First-principles data

HSE06 predicts that a neutral Sb-on-As antisite defect (next to 1 Al and 3 Ga) in ordered Ga0.5Al0.5As0.75Sb0.25 (P3m1) (32 atoms per supercell, pure elements as reference) (remark: doubtful: it includes the strain energy of another functional's geometry) has a defect formation energy of 0.61 eV. PET-OMat-S (machine-learned potential) predicts that a neutral vacant Mo site in MoPd3 intermetallic (I4/mmm) (36-atom supercell, Mo-rich conditions) has a defect formation energy of 0.77 eV. LDA predicts that a neutral Ge vacancy (site 2 of 6) in Sn5Ge6Si5 (P1) (32-atom cell, from the pure elements) (remark: doubtful: it includes the strain energy of another functional's geometry) has a defect formation energy of 1.85 eV. PET-OMat-S (machine-learned potential) predicts that a neutral native Pt interstitial in Mg2Pt6B (magnesium platinum boride) (P4/mmm) (36 atoms per supercell, pure elements as reference) has a defect formation energy of 2.23 eV. PBEsol predicts that a neutral Sr vacancy in SrLaCuTe3 (P-1) (36-atom cell, from the pure elements) has a defect formation energy of 4.49 eV. PET-OMAD-S (machine-learned potential) predicts that a neutral As-on-Ga antisite defect (site 1 of 6) in InGa6P2As5 (Cm) (28 atoms per supercell, pure elements as reference) has a defect formation energy of 1.89 eV. AM05 predicts that a neutral vacant La site in LaPtSi2 (lanthanum platinum silicide) (Cmcm) (32 atoms per supercell, pure elements as reference) (remark: doubtful: it includes the strain energy of another functional's geometry) has a defect formation energy of 5.30 eV. r2SCAN+rVV10 gives a neutral interstitial H atom in NbCo4Ag intermetallic (F-43m) (24 atoms per supercell, pure elements as reference) a defect formation energy of 0.44 eV. PBEsol gives a neutral P vacancy in BaPdP (P213) (24-atom cell, from the pure elements) a defect formation energy of 2.99 eV. PET-OMat-S (machine-learned potential) predicts that a neutral Ga vacancy (site 2 of 4) in InGa4P5 (R3m) (30-atom cell, from the pure elements) has a defect formation energy of 4.19 eV. r2SCAN+D3(BJ)-ATM predicts that a neutral interstitial F atom in ordered In0.75Al0.25As0.5Sb0.5 (Amm2) (32 atoms per supercell, pure elements as reference) has a defect formation energy of -3.36 eV. r²SCAN predicts that a neutral vacant Fe site in MgLa2FeO6 (magnesium lanthanum iron oxide) (R-3) (40 atoms per supercell, pure elements as reference) (remark: doubtful) has a defect formation energy of 6.69 eV.